DFT results

- MgO, N_O-V_O pair, charge -1, atom: Mg with 1 N at 2.05 Å and 4 O at 2.11 to 2.16 Å, 2.1 Å from the defect: HSE06 ΔSCF on r2SCAN geometries (remark: such values missed their lab check, which had only other elements; the frozen core may make Mg's shifts 10 to 20% too large) Mg 2p binding energy shift with respect to the pristine bulk -1.30 eV
- beta-Ga2O3, Mg_Ga-H_i pair, charge 0, on the Ga site with 6 O at 1.94 to 2.07 Å, atom: Mg with 6 O at 1.97 to 2.19 Å, part of the defect: HSE06 ΔSCF on r2SCAN geometries (remark: such values missed their lab check, which had only other elements; the frozen core may make Mg's shifts 10 to 20% too large) Mg 2p core-level binding energy shift relative to substitutional Mg on the Ga site in charge state -1 0.76 eV
- InGaZnO4 (P2/m), F_O-Mg_Zn pair, Ga and Zn ordered in rows, charge +1, on the O site with 1 Zn at 1.98 Å and 3 In at 2.15 to 2.17 Å, atom: Mg with 4 O at 1.94 to 2.10 Å and 1 F at 2.03 Å, part of the defect: HSE06 ΔSCF on r2SCAN geometries (remark: such values missed their lab check, which had only other elements; the frozen core may make Mg's shifts 10 to 20% too large) Mg 2p core-level binding energy shift relative to substitutional Mg on the Zn site in charge state 0 0.60 eV
- wurtzite GaN (P63mc), B on Ga's site next to Mg on Ga's site, charge -1, atom: Mg with 4 N at 2.02 to 2.09 Å, part of the defect: r2SCAN ΔSCF (remark: such values missed their lab check, which had only other elements; the frozen core may make Mg's shifts 10 to 20% too large) Mg 2p core-level binding energy shift relative to substitutional Mg on the Ga site in charge state -1 0.20 eV, initial-state term of ΔEB(Mg 2p) (reference: Mg on the Ga site, defect charge -1) 0.20 eV, final-state relaxation contribution to the Mg 2p BE shift (reference: Mg on the Ga sublattice at charge -1) 0.00 eV